Q: What does r²SCAN give for Cl at the fcc Cu Σ17(410)[001] symmetric tilt grain boundary (substituting on the most compressed Cu site, one solute atom per 0.79 nm²) (remark: this method missed its lab check)?
A: The E_seg vs. substitutional solute in bulk Cu (E_seg < 0: segregation favored) is -0.50 eV.